DFT results

C10H15CaNO9P2 (010) (space group P-1), outermost layer 2 H (out of 3 H), subsurface O, H, H (out of 3 H), H2O2, H, C2H and C4HO4, from the bulk band edges / HSE06 / electron affinity 2.21 eV
BeMgO2 (110) (space group Pna21), outermost layer O, subsurface Be, O and Mg, from the bulk band edges / HSE06 / electron affinity 0.84 eV
ferroelectric Al2BaO4 (10-11), outermost layer 3 O, subsurface Al, from the bulk band edges / HSE06 / electron affinity 1.02 eV
ordered Mg0.5Zn0.5Se0.5S0.5 (10-14) (space group R3m), outermost layer Mg, subsurface SeS, from the bulk band edges / HSE06 / electron affinity 3.00 eV
SrY2O4 (space group Pnma), (100) surface, ending in half a plane of Sr over O, O, Y2O, O, O, Y2O, O, O, 2 Sr and O, from the bulk band edges / r2SCAN / electron affinity -0.08 eV
SiC (space group P63mc), (10-12) surface, ending in C over Si (out of SiC), C, C, half a plane of Si, Si (out of SiC), SiC (out of SiC2), C, C, 2 Si, Si (out of SiC), 2 C, C, Si, 2 Si (out of Si2C) and SiC, from the bulk band edges / r2SCAN / electron affinity 3.87 eV [experimental value: SiC (α (hexagonal), P63mc): electron affinity 3.3 eV]
Ba2SrTeO6 (space group R-3), (01-12) surface, ending in 2 O over SrTe, from the bulk band edges / HSE06 / electron affinity 0.65 eV
cubic perovskite SnSrO3 (100), outermost layer SrO, subsurface SnO2, from the bulk band edges / r2SCAN / electron affinity 2.52 eV
2H delafossite InCuO2 (10-10), outermost layer CuO2, subsurface 2 In, from the bulk band edges / r2SCAN / electron affinity 4.50 eV
CaCrF5 (space group C2/c), (001) surface, ending in half a plane of CaF over F, from the bulk band edges / r2SCAN+U / electron affinity 3.74 eV
Mn3KCs2F12 (111) (space group C2/c), outermost layer F (out of CsF2), subsurface F (out of CsF2) and 2 F, from the bulk band edges / HSE06 / electron affinity 3.93 eV
double perovskite WCoCa2O6 (001), outermost layer 2 O, subsurface CoW, from the bulk band edges / HSE06 / electron affinity 2.99 eV